Simulation summary

With PBEsol, we obtain for the neutral As vacancy (V$_{\mathrm{As}}$) in SrAg$_{4}$AsSb (space group No. 160) (supercell size: 28 atoms) a density of states within about 0.4 eV of the Fermi energy of 0.247 states/eV per atom.
Calculations on Al$_{6}$SbP$_{2}$As$_{3}$ (space group No. 157) with PBEsol yield an average electronic part of the relative permittivity of 9.730 and a n$_{avg}$ (long-wavelength limit, mean over directions) of 3.119.
Calculations on In2AlGa5O12 (space group P1) with PBEsol (remark: doubtful: it includes the strain energy of another functional's geometry) yield a mixing energy relative to InGa$_{3}$O$_{6}$ and InAl$_{3}$O$_{6}$ in the Cm structure of -1.945 meV atom⁻¹.
With LDA, we obtain for a sheet of WMoS4 (space group C2/m) (4 layers) an ionization potential (IP) of 5.4 eV.
With r²SCAN+rVV10, we obtain for MoSeTe (space group Pm) a density of states within about 0.4 eV of the Fermi energy of 0.295 states/eV per atom.
Calculations on Ru$_{4}$GeP (space group No. 99) with PBEsol yield a density of states within about 0.4 eV of the Fermi energy of 0.942 states/eV per atom.
Calculations on a neutral N interstitial (N$_{\mathrm{i}}$) in Ge$_{2}$SiN$_{4}$ (space group No. 9) (supercell size: 28 atoms) with LDA yield a total spin magnetic moment of the cell of 1 Bohr magnetons and a maximum atom-resolved spin moment of 0.463 Bohr magnetons.
Calculations on MgZnCd2O4 (space group Amm2) with PBEsol yield a bulk modulus B$_{0}$ of 118 GPa.
Calculations on the (11$\bar{2}$0) facet of HfTaC$_{2}$ (space group No. 166) (9.6 Å thick layer) with PBEsol yield a density of states within about 0.2 eV of the Fermi energy of 0.369 states/eV per atom.
With r2SCAN, we obtain for the (10$\bar{1}$0) facet of PtSeTe (space group No. 164) (13.6 Å thick layer) (remark: doubtful: it includes the strain energy of another functional's geometry) a surface energy γ of 0.6 J m-2.
Calculations on the (0001) surface of 4H-Ag (space group P63/mmc) (4.8 Å film) with SCC-DFTB (tight binding) yield a surface energy γ of 1.0 J m-2. Experiment gives Ag (Fm-3m) a mean surface energy of 1.13 J/m² (solid-vapor interface).
Calculations on a neutral K vacancy in CsKTl2O2 (space group P-1) (36-atom cell, from the pure elements) with LDA (remark: doubtful: it includes the strain energy of another functional's geometry) yield an E$_{f}$ of 2.5 eV.
With TPSS, we obtain for ZrTi$_{3}$O$_{8}$ (space group No. 71) a V/N of 11 Å3/atom.
With PBE, we obtain for GaInAsSb (space group No. 160) an a-axis lattice constant of 4.385 angstrom and a unit-cell edge length c of 21.68 angstrom.
With PBEsol, we obtain for ZnSiP$_{2}$ (space group No. 156) a V/N of 19 Å3/atom.
Calculations on the (0001) facet of alpha-Al$_{2}$O$_{3}$ (4.3 Å thick layer) with PBEsol yield a surface energy γ of 1.9 J m-2. When Al2O3 (R-3c) is measured, the mean surface energy is 1 J/m² (from equilibrium with liquid nickel, sessile drop).